monoclinic PtSi<sub>2</sub>P<sub>4</sub> (P2/m) / r²SCAN+rVV10 / formation energy -0.4 eV/atom
NbO2 (I4/mmm) / r²SCANh / formation energy -2.6 eV/atom [lab value: NbO2 (I41/a): formation enthalpy = -796.2 kJ/mol (298 K)]
orthorhombic CoNi<sub>2</sub>Ge<sub>2</sub> (P2<sub>1</sub>2<sub>1</sub>2<sub>1</sub>) / r²SCAN / formation energy -0.2 eV/atom
rhombohedral Co<sub>2</sub>O<sub>3</sub> (R-3c) / r²SCAN / formation energy -1.3 eV/atom
orthorhombic GeSe<sub>3</sub>S (Pbcm) / r²SCAN+rVV10 / formation energy -0.2 eV/atom
monoclinic Hf<sub>2</sub>NbO<sub>6</sub> (P2<sub>1</sub>/c) / r²SCAN / formation energy -3.4 eV/atom
rhombohedral InTa<sub>3</sub>N<sub>6</sub> (R3) / r²SCAN / formation energy -0.9 eV/atom
BaIrGa (P4/nmm) / r²SCAN+rVV10 / formation energy -0.5 eV/atom